Simulation summary

crystal & symmetry & functional & result \\
\hline
La2 O8 Rh1 Ru1 & P$\bar{1}$ & r²SCAN & hole effective mass m$_h$* at 12° from the b* axis 2.9 m_e; hole effective mass m$_h$* at 10° from [100] 8.7 m_e; m* of holes at 6° from the normal to (001) 22 m_e \\
3R-CaSi$_2$ & R$\bar{3}$m & r²SCAN & (ρλ)_max (worst transport axis) 55.3 ×10⁻¹⁶ Ω m² \\